DFT results

Crystal	Symmetry	Theory	Result
F9 Mn2 Sn1 Tl3	P3̄m1, trigonal	r²SCAN+U	Mn spin moment magnitude (with SOC) 4.22 μ_B
Co8 Ga3 Ge1 Ti4	R3̄m, rhombohedral	r2SCAN meta-GGA	shear elastic modulus 98.2 GPa; Young's modulus (Y) 250 GPa; negative ratio of transverse to axial strain 0.27; mass density 8.00 g/cm3; incompressibility K 182 GPa; universal anisotropy index (5G_V/G_R + K_V/K_R − 6) 0.75